Calculated properties

Crystal; Symmetry; System; Functional; Remark; Result
oxygen vacancy near the SiO2/Si(001) interface; -; distance from interface 1 into the Si: 0.3 Å; TASK; "one site in one model; shallow levels aren't counted"; stable charge across the gap of Si 0.00 e
a shorted capacitor of polar (Pca21) Hf0.5Zr0.5O2 (111) between Ru(0001) electrodes; -; 6 cation planes thick, ordered alloy, hcp Ru strained to fit the film, abrupt single-domain model, polarization counted from cubic fluorite, with Mo in place of the metal of the electrode's first plane at its top interface, polarized away from the top interface; r2SCAN+rVV10; not checked against measurements; shift of the top interface's electron barrier from the unmodified interface's -0.65 eV
ZnSe (F-43m) at 6.25% Sb occupancy of the Se site (1.4×10²¹ Sb atoms per cm³); -; neutral dopants in a periodic supercell, undoped r2SCAN lattice parameters, without SOC; HSE06 on r2SCAN geometries; "not checked against measurements; its carriers are neither clearly free nor bound; the valence band edge is ill-defined"; "shift on doping of the lowest level into which the valence band edge splits (minority spin) -0.335 eV; spectral weight of the lowest level into which the valence band edge splits (minority spin) 45 %; shift on doping of the second-lowest level into which the valence band edge splits (minority spin) 0.749 eV; spectral weight of the second-lowest level into which the valence band edge splits (minority spin) 51 %"
MoF6 adsorbed on Mo(110) already carrying 23.2 B adatoms per square nanometre; -; cell cross-section 1.12 nm^2; optB88-vdW//rev-vdW-DF2; the same calculation in rev-vdW-DF2 missed its lab check on clean surfaces; "adsorption energy (negative if bound) -0.98 eV; change in adsorption energy from the clean surface (positive if weaker) 1.83 eV"
NH2 adsorbed on hydroxylated monoclinic ZrO2(-111), with 2.3 terminal OH, 2.3 bridging OH and 2.3 H2O per nm²; -; intact molecule, surface coverage 0.75 nm^-2; RPBE-D3//r2SCAN+rVV10; not checked against measurements; adsorption energy (negative if bound) -0.94 eV
product complex of the gas-phase abstraction Ni(tmeda)Cl2 + Cl → Ni(CH3N(CH2)CH2CH2N(CH3)CH3)Cl2 + HCl; -; "doublet; tmeda: tetramethylethylenediamine"; ωB97X-D3(BJ); spin-contaminated; "C-H distance (bond that the reaction breaks) 3.29 Å; C-H Mayer bond order (bond that the reaction breaks) 0.00; Cl-H distance (bond that the reaction forms) 1.32 Å; Cl-H Mayer bond order (bond that the reaction forms) 0.87"
α-quartz SiO2 (0001) carrying 9.7 F/nm² and an adsorbed HF coverage of 5.6 per nm²; -; removal of one surface atom as H2O(g), 1.44 nm^2 surface supercell; rev-vdW-DF2//r2SCAN+rVV10; "not checked against measurements; a rebuilt layer, which a real surface needn't reach; an upper bound"; removal energy (at the easiest site found, with any ligands taken from the surface) 0.95 eV
amorphous mixed oxide of indium, gallium and zinc in the atomic proportions 5:1:6; -; "O atom (bonded to 4 Zn; 3.33 Å from the defect) at an O vacancy (charge +2; the missing O was bonded to 1 In and 3 Zn; nearest metals Zn at 2.2 Å, In at 2.3 Å, Zn at 2.3 Å, Zn at 2.9 Å and Zn at 3.7 Å)"; r2SCAN meta-GGA; "such values missed their lab check; a learned potential made the glass; includes a lasting rearrangement of the glass; the sign means little, as η is near 1"; "quadrupole coupling C_Q of ¹⁷O 1.58 MHz; field-gradient asymmetry η 0.97"
bare Pt(111) substrate; -; ordered monolayer of the amine C4H11N (R-NH2 → RNH2*, R = butyl), 3.75 molecules/nm², 1 per cell; rev-vdW-DF2; -; "number of gauche bonds in the tails 0 per cell; mean number of bonds to the surface 1 per molecule; bond length from the molecule's N to the surface's Pt 2.16 Å"
AlCl3 adsorbed on Al-terminated Al3Ti(110) precovered with 3.6 N(CH3)2 per nm²; -; 1.4 nm² cell; rev-vdW-DF2; this method missed its lab check on clean surfaces; "adsorption energy (negative if bound) -1.73 eV; change in adsorption energy from the clean surface (positive if weaker) 0.34 eV"
bare Rh(111); -; Br atom (bonded to Si) of intact adsorbed SiBr4, coverage 1.01 per nm²; RPBE ΔSCF on r2SCAN+rVV10 geometries; "not checked against measurements; at best metastable, as a reacted form is lower; a charge-transfer final state, so the main line may lie higher"; core-level Br 3d5/2 binding-energy shift (relative to Br bonded to Si in gaseous SiBr4, after adding the adsorbate-free surface's work function) -1.29 eV
Mn on the Si site at the (011) twin boundary in MnP-type NiSi; -; GB solute coverage = 3.01 atoms nm⁻²; r2SCAN + Landauer transport; "this method missed its lab check on pure metals' clean boundaries; the solute hardly binds there; the solute's site lies off the boundary plane; the solute changed the boundary's structure; what a magnetic solute adds depends strongly on the functional; may not be converged"; "specific resistance of one spin channel alone (spin up) 4.85 fΩ m²; specific resistance of one spin channel alone (spin down) 4.31 fΩ m²"
monoclinic HfO2; P21/c; Sr on Hf's site next to a vacancy of O, on the O site with 3 Hf neighbours at a mean 2.08 Å, net spin 0 μB at charge +2 and 1 μB at charge +1, in a metastable form at charge +2; DD-r2SCAN; "may be a broken-symmetry spin state; one charge is never the lowest (negative U); such values missed their lab check"; vertical emission energy if radiative (electron capture at charge +2) 4.28 eV
Ruddlesden-Popper Ba4Hf3O10; -; (001) film at +2% biaxial strain, space group I4/mmm, the ideal Ruddlesden-Popper cell's axes a ≤ b; PBEsol on r2SCAN+rVV10 geometries; "not checked against measurements; functionals give different space groups"; "mean Born effective charge of O along a -2.76 e; mean Born effective charge of O along b -2.76 e; mean Born effective charge of O along c -2.86 e"
gaseous Zr(OMe)4(NHMe2); -; name: (dimethylamine)tetramethoxozirconium; r2SCAN-D4//ωB97X-D3(BJ); "not checked against measurements; DFT may falsely share the charge between the ion's pieces"; adiabatic ionization energy (the cation is in loosely held pieces) 7.44 eV
amorphous GaZnO_x (Ga/Zn = 1/2); -; "Zn atom (bonded to 4 O; to 3 O without the defect; 3.16 Å from the defect) at interstitial H (charge +1; as a hydroxyl; nearest metals Zn at 2.4 Å, Zn at 2.5 Å, Zn at 2.6 Å, Zn at 3.2 Å and Zn at 3.2 Å)"; LAK on r2SCAN geometries; "such values missed their lab check; a learned potential made the glass"; quadrupole coupling C_Q of ⁶⁷Zn 31.8 MHz